| compound | symmetry | system | functional | result |
|---|---|---|---|---|
| rutile GeO2 | P42/mnm | W on Ge's site, charge +1, spin 1/2, about D2h symmetry | DD-PBE0 on HSE06 geometries | net spin on all the Ge atoms 0.07 electrons; net spin on all the O atoms 0.18 electrons; net spin on all the W atoms 0.75 electrons |
| zincblende Si0.5Ge0.5 | - | Nb(Si) defect, an ordered alloy, charge 0, spin 1/2, about D2d symmetry | DFT-HSE06 | net spin on all the Ge atoms 0.03 electrons; net spin on all the Nb atoms 0.91 electrons; net spin on all the Si atoms 0.06 electrons |